With r2SCAN+rVV10+SOC, we obtain for W adsorbed on free-standing single-layer 2H-MoSe₂ (remark: the same atoms are lower as another defect; such values missed their lab check) a trap level Et − Ev (2+/+) of -0.53 eV, a trap depth Ec − Et (2+/+) of 2.00 eV, a (+2/+1) charge transition level relative to the vacuum level of -6.01 eV, a trap level Et − Ev (+/0) of 0.32 eV, a trap depth Ec − Et (+/0) of 1.14 eV and a (+1/0) charge transition level relative to the vacuum level of -5.16 eV.
With optB88-vdW//r2SCAN+rVV10, we obtain for (cyclopentadienyl)trimethoxohafnium adsorbed on hydroxylated m-ZrO₂(1̄11), bridging OH coverage 4.5 nm⁻² (1.33 nm² periodic slab model) (remark: not checked against measurements; includes a rearrangement of the surface) a molecular E_ads, negative for exothermic adsorption of -3.30 eV.
With LAK on r2SCAN geometries, we obtain for an O atom (bonded to 1 In, 1 Ga and 1 Zn at 1.80 to 2.10 Å) in amorphous InGaZnO₄ generated with a cooling rate of 3 K/ps (sample 7, generated by quenching, no defect introduced) (remark: such values missed their lab check; a learned potential made the glass) a ¹⁷O NMR quadrupolar coupling parameter C_Q of 5.23 MHz.
With scalar-relativistic r2SCAN, we obtain for a free pair of neutral iron and zirconium atoms (lowest potential curve found, separated-atom asymptote set to zero) (remark: not checked against measurements; r2SCAN's free Zr atom has a configuration that isn't the lowest in CCSD(T)) a V(r = 0.9 Å) of 163.0 eV, a V(r = 1 Å) of 93.55 eV, a V(r = 1.1 Å) of 53.43 eV, a V(r = 1.2 Å) of 29.37 eV, a V(r = 1.3 Å) of 14.82 eV and a V(r = 1.4 Å) of 6.223 eV.
With rev-vdW-DF2, we obtain for an ordered monolayer of the thiol C18H38S (R-SH → RS* + H*, R = octadecyl, H* on a surface anion) on bare wurtzite ZnO(10-10) (3.98 molecules per nm², 2 per cell) (remark: not checked against measurements) a SAM formation energy per molecule vs the unfunctionalized surface and gas-phase precursor (negative if exothermic) of -3.30 eV and an area-normalised energy of reaction between the uncoated substrate and the vapour (negative when exothermic) of -13.1 eV/nm².
Calculations on an isolated pair of neutral Cu and Zr atoms (lowest electronic state found, spin-unrestricted) with scalar-relativistic r2SCAN yield a N↑ − N↓ at 2 Å separation of 3 and a N↑ − N↓ at 2.2 Å separation of 3.
With CCSD(T)//ωB97X-D3(BJ), we obtain for gaseous Cu(OEt) (name: ethoxocopper) (remark: not checked against measurements) a first vertical ionization energy of 8.50 eV, an adiabatic ionization potential of 8.34 eV, a VEA of 0.98 eV, an electron affinity E(optimized neutral) − E(optimized anion) of 1.04 eV and a vertical electron detachment energy of the anion of 1.18 eV.
With r2SCAN on HSE06 geometries, we obtain for a fluorine–arsenic defect pair (Fᵢ–As_{Si}) in quartz (SiO₂) [#154] (charge -1, spin 1/2, about C1 symmetry, nucleus: O with 1 Si at 1.60 Å and 1 As at 1.84 Å, 1.84 Å from the atom with the most spin) (remark: this charge is never the stable one; in a test radical the isotropic part was over 25% off the all-electron value) an isotropic hyperfine parameter a for ¹⁷O of -115 MHz and a uniaxial hyperfine constant b of the oxygen-17 nucleus (A∥ = a + 2b) of -22.3 MHz.
With HSE06 on r2SCAN geometries, we obtain for Si₃Ge:In (P-4m2, [In] = 7.5×10²⁰ cm⁻³, 2.08% of Si sites) (ordered alloy, periodic array of neutral dopants, site beside 2 Si and 2 Ge, at the undoped r2SCAN lattice, site symmetry mm2, no spin-orbit coupling) (remark: not checked against measurements; another form is close in energy, and other methods may prefer it) a Fermi level position below the valence band maximum of the undoped host at the same hole concentration with a jellium background of 0.295 eV.
With PBEsol, we obtain for Nb impurity in the Σ5 (001) twist GB of bcc Mo (A = 0.99 nm² per solute) (remark: only its sign in r2SCAN was checked against measurements) a Rice-Wang ΔW_sep per solute, no solute migration to a better surface site after cleavage (< 0 embrittling) of -0.03 eV.
Calculations on the gas-phase dissociative ionization e⁻ + MeN=CH2 → CH3NCH + H⁺ + 2 e⁻ (parent molecule: N-methylmethanimine) with r2SCAN-D4//ωB97X-D3(BJ) yield a thermodynamic threshold energy at 0 K of 17.54 eV.
With r2SCAN-D4/SMD//B3LYP-D4, we obtain for the Si–C bond-breaking reaction of Si(OH)₃-CH₂SiH₃ (a cluster modeling SiC or SiCO) with HF₂⁻ in water (no further explicit waters, etchant at 1 mol/L, associative path) (remark: this method missed its lab check; with so few waters the separated reactants lie too high, so the etchant seems too reactive) a ΔG of the reactant complex vs. separated reactants (25 °C) of -10.5 kJ/mol, a G(TS1) − G(separated reactants) for Si–F formation at 25 °C of 36.9 kJ/mol, a Gibbs free energy of the intermediate (adduct) relative to the separated reactants at 25 °C of 18.3 kJ/mol, a relative free energy of TS2 at 25 °C (Si-C cleavage and H transfer, separated reactants taken as zero) of 106.8 kJ/mol and a ΔGPC relative to isolated reactants (T = 25 °C) of -108.6 kJ/mol.
Calculations on the transformation of surface-bound Mo(NH)F into surface-bound Mo(HF)N on the Mo/N-terminated (001) facet of β-phase Mo₂N with optB88-vdW//rev-vdW-DF2 (remark: this method puts whole depositions too far uphill) yield an energy change of the surface reaction, each species adsorbed on its own of 2.08 eV.
With RPBE//rev-vdW-DF2, we obtain for the reaction SiHCH3* → CH3* + SiH* on Si-terminated PtSi(011) (axes b < a < c) (remark: a stray imaginary mode, so a lower structure may lie near) a transition-state energy relative to the adsorbed reactant of 1.20 eV.
Calculations on the reaction aniline → NHPh* + H* (by N-H scission, with the H going to the surface's O) on (2×1)-O/W(110) with 1/2 ML of O at 3-fold sites (cell footprint 1.13 nm², gas pressure set to 10 Pa) with transition-state theory on rev-vdW-DF2//r2SCAN+rVV10 (remark: this method missed its lab check on sticking probabilities; with estimated vibrations) yield a lg(k/s⁻¹) for the reaction starting from the adsorbed state, 250 °C of 5.6.
Calculations on the reaction cyclo[CCCHCHCHCH]* → CCHCHCHCHC* on Ru/Si-terminated CsCl-type RuSi(110) with RPBE//rev-vdW-DF2 yield a transition-state energy relative to the adsorbed reactant of 1.47 eV.
Calculations on a free pair of neutral calcium and bismuth atoms (best candidate found for the electronic ground state) with scalar-relativistic r2SCAN yield a highest occupied molecular orbital (HOMO) energy at r = 2.2 Å of -3.85 eV, a highest occupied molecular orbital (HOMO) energy at r = 2.4 Å of -3.94 eV and a highest occupied molecular orbital (HOMO) energy at r = 2.6 Å of -3.69 eV.
Calculations on antisite palladium on the aluminum sublattice (Pd_{Al}) in PdAl [#198] with RPBE + defect scattering theory (remark: not checked against measurements) yield a specific residual resistivity (dilute limit) of 38.2 μΩ cm per at.%.
With HISS + one-dimensional multiphonon theory with HSE06 coupling, we obtain for interstitial Pt in wurtzite GaN [P63mc] (net spin 0 μB at charge +2 and 1 μB at charge +1) (remark: such values missed their lab check badly, and real capture can be far faster) a direct multiphonon hole capture cross-section at 300 K, charge state +1 of 3.1e-17 cm².
With PBE0-D3(BJ)//ωB97X-D3(BJ), we obtain for the gas-phase reaction Hf(CH3)2Cp2 + cyclo[NHSiH2NHSiH2] → Hf(NHSiH2NHSiH2CH3)(CH3)Cp2 (second reactant: a molecular model of a silazane ring of two Si; surface modeled: silicon nitride) (remark: not checked against measurements; a structure keeps a stray imaginary mode) a ΔH_rxn at 298 K of -156.8 kJ/mol.
With HSE06 on r2SCAN geometries, we obtain for slip by 1/2[1-10] on (111) in ZnSe [F-43m] (in the shuffle set, with 10×10²⁰ free electrons per cm³) (remark: not checked against measurements) an unstable SFE with both in-plane and out-of-plane relaxation of 580 mJ/m².
With r2SCAN, we obtain for the twin boundary on the (401) plane of β-Ga₂O₃ (remark: not checked against measurements) an interfacial work of separation of 1.61 J m-2.
With LAK on r2SCAN geometries, we obtain for a Ga atom (bonded to 4 O at 1.78 to 1.85 Å) in amorphous oxide of Ga and Zn in the atomic ratio 1:1 (sample 1, generated by quenching, no defect introduced) (remark: such values missed their lab check; a learned potential made the glass) a NQCC C_Q for Ga-71 of -15.4 MHz.
With transition-state theory on ωB97M-V//r2SCAN+rVV10, we obtain for the reaction [C2F3O2]* + Mo(CO)6 → [C2F3O2]Mo(CO)5* + CO at a full inhibitor layer of CF3COOH (bound by CF3COOH + NH2* → C2O2F3* + NH3; 3.4 per nm²) on a-Si₃N₄ with 4.3 NH₂/nm² and 4.3 NH/nm² (cell footprint 1.16 nm², gas pressure set to 10 Pa) (remark: not checked against measurements; its edge-sharing tetrahedra may be unusually reactive; one patch of a glass that a learned potential made; the slab has a lower form; with estimated vibrations) a log10(r_net / s⁻¹) per site at 150 °C, competing reactions neglected of -9.8, a log10(r_net / s⁻¹) per site at 250 °C, competing reactions neglected of -7.9 and a log10(r_net / s⁻¹) per site at 350 °C, competing reactions neglected of -6.6.
With RPBE on rescaled r2SCAN geometries, we obtain for a suspended 0.49 nm diameter [110]-oriented nanowire of TiN [#225] (6 atoms/cell, cell formula Ti₃N₃, 300 K, I ∥ wire axis) (remark: not checked against measurements; very sensitive to the Fermi level) a Sharvin conductance of 1.20 G₀, a ballistic conductance per unit area of 0.478 ×10¹⁵ S/m², a ballistic conductance per unit area normalised by its bulk value of 0.389, a conductivity relative to bulk at the same constant relaxation time of 0.179 and a majority-spin fraction of the ballistic conductance of 49 %.
With rev-vdW-DF2, we obtain for GaEt3 adsorbed on bare Ti(0001) (molecularly adsorbed at 0.84 per nm²) (remark: the program warned about an electronic state; at best metastable, as a reacted form is lower in r2SCAN+rVV10) a shortest adsorbate–surface C–Ti distance of 2.08 angstrom.
Calculations on the reaction O-H* + RuCpEt(CO)2 → O-Ru(C5H5)(CO)2* + C2H6 (RuCpEt(CO)2 = dicarbonyl(cyclopentadienyl)(ethyl)ruthenium) on a-TiO₂ with an OH site density of 4.1 sites/nm² (cell footprint 1.46 nm², gas pressure set to 10 Pa) with transition-state theory on rev-vdW-DF2//r2SCAN+rVV10 (remark: this method missed its lab check on sticking probabilities; one patch of a glass that a learned potential made) yield a kB T² d ln k/dT for the reaction from the adsorbed state at 250 °C of 0.92 eV, a lg(k/s⁻¹) for the reaction starting from the adsorbed state, 250 °C of 3.7, a log kb (base 10, backward reaction, s⁻¹) at 250 °C of -1.4 and a log10 of the fraction of impinging molecules that react at 250 °C of -7.5.
With r2SCAN+rVV10, we obtain for the reaction Si-O + HCl → Si-Cl + H-O of one molecule with one Si-O bond in fluorosilicate glass (SiOF) with 7% F (modelled as Si36F8O68) (lowest found in a search over such bonds) (remark: this method missed its lab check on reaction energies; the glass is a bond-switching model) a reaction energy ΔE referenced to the isolated molecule and the bare glass, negative if favorable of -0.24 eV.
With HSE06 at r2SCAN's lattice, we obtain for a carbon–germanium defect pair (Cᵢ–Ge_{Si}) in Si (charge +1, Cs symmetry, local vibrational mode: the 2nd highest of 2) a harmonic vibrational frequency (64-site supercell, single k-point) of 872 cm-1.
With HSE06 on r2SCAN geometries, we obtain for 1/2[11̄0](111) slip in Ge [#227] (glide set) (remark: not checked against measurements; the cell has little or no gap) an unstable stacking fault energy γ_usf with relaxation only normal to the slip plane of 3784 mJ/m².
With r2SCAN+rVV10, we obtain for a hexagonal wurtzite AlN(0001) slab between the Ti-terminated (111) surfaces of two TiN electrodes shorted together (10 cation planes thick, rock-salt TiN strained to fit the film, abrupt single-domain model, at the interface that the polarization points toward) (remark: not checked against measurements; the film reconstructed here) a N_contacts/A for Al(film)–Ti(electrode) of 36.0 per nm², a minimum Al(film)–Ti(electrode) interatomic distance d_min of 2.88 angstrom and an average Al–Ti contact length (Al in the film, Ti in the electrode) of 2.88 angstrom.
Calculations on an O atom (bonded to 3 In and 1 Zn; to 3 In without the defect; 3.87 Å from the defect) at interstitial H (charge +1; as a hydroxyl; nearest metals Zn at 2.4 Å, In at 2.6 Å, Ga at 2.6 Å, In at 2.8 Å and In at 3.1 Å) in amorphous In-Ga-Zn oxide (In:Ga:Zn = 5:1:3) with LAK on r2SCAN geometries (remark: such values missed their lab check; a learned potential made the glass; the sign means little, as η is near 1) yield a ¹⁷O NMR quadrupolar coupling parameter C_Q of -2.45 MHz.